First-principles data

clean Ru(0001) surface, Cl atom (bonded to 3 Ru of the surface; one of 3 alike) of reacted Si2Cl6 (split into ClSi (on Ru), 3 × Cl (on Ru) and Cl2Si (on Ru)), coverage 0.99 per nm²; r2SCAN+rVV10 (remark: other products may be lower); minimum adsorbate–substrate bond length d(Cl–Ru) 2.40 Å; length of the longest bond from chlorine to surface ruthenium 2.56 Å; z − z(top heavy atom of the adsorbate-free surface) 2.0 Å